Calculated properties

DFT-PBEsol gives an interstitial B atom in VSi₂ (space group P6₂22) (remark: not checked against measurements) a relative formation energy of B (most stable site = 0) under extreme Si-rich conditions, at which a native defect forms at no energy cost of 0.36 eV.